rhombohedral ordered Cd0.2Hg0.8Se0.2Te0.8 in R3m, +3% biaxial strain in the (11-20) plane by hybrid DFT (HSE06) → E_strain 13.38 meV/atom, half-trace of the in-plane stress tensor (compression negative) 2.079 GPa
monoclinic In4NSbPAs in Cm, -0.75% uniaxial strain along [010] by DFT (PBEsol) → E_strain 0.053 meV/atom, uniaxial stress σ (positive in tension) -0.237 GPa
Ba4Se3Te in I4/mmm, +1% uniaxial strain along [110], other dimensions held by WC → E_strain 0.578 meV/atom, uniaxial stress σ (positive in tension) 0.631 GPa
zinc-blende CdS in F-43m, +3% shear strain between [110] and [001] by PET-OMat-S (machine-learned potential) → E_strain 1.954 meV/atom, shear stress 0.788 GPa